{"formula": "CaCu2As2", "sg": "P-3m1", "xc": "DFT (PBEsol)", "density of states within about 0.2 eV of the Fermi energy [states/eV per atom]": 0.712}
{"formula": "AlZnIr2 (1 1 0)", "sg": "Fm-3m, No. 225", "case": "8.5 Å slab", "xc": "HSE06 hybrid DFT", "density of states within about 0.2 eV of the Fermi energy [states/eV per atom]": 0.324}
{"formula": "Ag5Pt7 (1 0 0)", "sg": "P2/m, No. 10", "case": "11.9 Å slab", "xc": "HSE06 hybrid DFT", "density of states within about 0.2 eV of the Fermi energy [states/eV per atom]": 0.441}
{"formula": "CaBa8 (1 0 1)", "sg": "I4/mmm, No. 139", "case": "11.2 Å slab", "xc": "r2SCAN+SOC", "density of states within about 0.2 eV of the Fermi energy [states/eV per atom]": 1.815}
{"formula": "InY2P (11-20)", "sg": "R-3m, No. 166", "case": "5.8 Å slab", "xc": "HSE06 hybrid DFT", "density of states within about 0.2 eV of the Fermi energy [states/eV per atom]": 0.493}
{"formula": "AlInPd2", "sg": "P4/mmm, No. 123", "xc": "DFT (PBEsol)", "density of states within about 0.2 eV of the Fermi energy [states/eV per atom]": 0.335, "GH [GPa]": 45.79, "isotropic Young's modulus in the Voigt–Reuss–Hill (VRH) scheme [GPa]": 124.5, "elastic stiffness constant C11 [GPa]": 189.4, "elastic stiffness constant C12 [GPa]": 132.6, "elastic stiffness constant C13 [GPa]": 124.9}
{"formula": "AuPdSrAs2", "case": "(100) thin film, roughly 9 angstroms thick, using the ordered phase's crystallographic axes, outermost gold atoms replaced by silver", "xc": "DFT (PBEsol)", "density of states within about 0.2 eV of the Fermi energy [states/eV per atom]": 0.421}
{"formula": "RuKO4 (1 0 0)", "sg": "I41/a, No. 88", "case": "8.5 Å slab", "xc": "DFT (PBEsol)", "density of states within about 0.2 eV of the Fermi energy [states/eV per atom]": 0.709, "degree of spin polarisation around EF [%]": 79.27, "largest local magnetic moment (spin contribution) [Bohr magnetons]": 0.610}